Computed values

compound & case & theory & remark & mean height above the valence-band top of the Ta d level resonant with the conduction band [eV] & Ta d-band minimum in the conduction band (relative to E$_V$) [eV] & top of the Ta d states in the conduction band, measured from the valence band maximum [eV] & fractional occupancy f of the Ta d resonance in the conduction band [%] & weight on the Ta site of the Ta d level in the CB [%] \\
\hline
Zn2SnO4 (P4122) with Ta on 12.5% of the Sn sites (1.5×10²¹ cm⁻³) & periodic array of neutral dopants, at the undoped r2SCAN lattice, no spin-orbit coupling & TASK on r2SCAN geometries & not checked against measurements & 4.84 & 4.51 & 5.24 & 0.0 & 65 \\